First-principles data

* NbWPd2Si2 (P21/m), (010) surface, 7.4 Å film: HSE06 electronic DOS in a window of about ±0.2 eV centered on the Fermi energy 0.471 states/eV per atom